Calculated properties

## LaIrRh (space group Imma)
r2SCAN results
lowest optical phonon at the zone centre (negative if imaginary): 50.30 cm⁻¹

## Lu (lutetium) (space group P63/mmc), +3% biaxial strain in (11-20), no Poisson relaxation
PBEsol results
lowest optical phonon at the zone centre (negative if imaginary): 67.66 cm⁻¹
electron-phonon coupling constant λ: 0.566
electrons' mean free path at 300 K: 2.500 nm
measured: unstrained Lu (P63/mmc): electron–phonon coupling constant 0.31

## ordered Cs0.5K0.5CdAs0.25P0.75 (space group Cm)
r2SCAN results
lowest optical phonon at the zone centre (negative if imaginary): 42.62 cm⁻¹

## TiSi2C3 (space group P3m1), lattice parameters set to TaSi2C3 values
PET-OMat-S (machine-learned potential) results
lowest optical phonon at the zone centre (negative if imaginary): 133.3 cm⁻¹

## ordered Ga0.2Al0.8N (space group Imm2)
SG4 results
lowest optical phonon at the zone centre (negative if imaginary): 152.4 cm⁻¹
mean electronic relative permittivity: 4.898
long-wavelength refractive index (mean over directions): 2.213

## Cd3In3P3Se2S (space group Cm), at p = 1 GPa
HSE06 results
lowest optical phonon at the zone centre (negative if imaginary): 45.93 cm⁻¹

## hexagonal gallium telluride, -2.4% strain applied along the [1-100] axis
r2SCAN+D3(BJ) results
lowest optical phonon at the zone centre (negative if imaginary): 15.68 cm⁻¹

## Cd2HgS2Te (space group Imm2)
PET-OMat-S (machine-learned potential) results
lowest optical phonon at the zone centre (negative if imaginary): 26.71 cm⁻¹

## InGaAlP3 (space group Cc)
r2SCAN results
lowest optical phonon at the zone centre (negative if imaginary): 70.50 cm⁻¹
mean electronic relative permittivity: 8.733
long-wavelength refractive index (mean over directions): 2.955

## Ti2Ru4AgAl3 (space group P4mm)
PBEsol results
lowest optical phonon at the zone centre (negative if imaginary): 68.49 cm⁻¹
resistivity from phonons at 300 K (in the basal plane): 16.27 μΩ cm
resistivity from phonons at 300 K (along c): 62.55 μΩ cm
electron-phonon coupling constant λ: 0.289
electrons' mean free path at 300 K: 9.418 nm

## TaAs (space group I41md), +4.5% shear strain between [001] and [110]
LDA results
lowest optical phonon at the zone centre (negative if imaginary): 126.9 cm⁻¹

## In2S3 (space group R-3c), +3% shear strain between [0001] and [1-100]
PBEsol results
lowest optical phonon at the zone centre (negative if imaginary): 61.33 cm⁻¹